Crystal; Space group; System; Theory; Result
Cs2Te3; Cmc21; -; DFT (r2SCAN); longest distance from Cs to its first shell of neighbours 4.154 Å
Cl4Cs2O2U; C2/m; -; DFT (r2SCAN); longest distance from Cs to its first shell of neighbours 3.924 Å
AlC4Cs2GaO12; P-1; uniaxial strain ε = +1% along [100]; DFT (r2SCAN); "longest distance from Cs to its first shell of neighbours 3.086 Å; mean transverse strain -0.289 %"
Cs2O4U; Cmmm; uniaxial strain ε = +1% along [100]; hybrid DFT (HSE06); "longest distance from Cs to its first shell of neighbours 3.095 Å; mean transverse strain -0.289 %"